Computed values

Ce3Ga4Cl (I4/mcm) / r2SCAN / mean imaginary dielectric constant ε₂ due to interband transitions at wavelengths of 800 to 2500 nm: 27
tetragonal Y$_2$ScAuN (P4/mmm) / r2SCAN / mean imaginary dielectric constant ε₂ due to interband transitions at wavelengths of 800 to 2500 nm: 18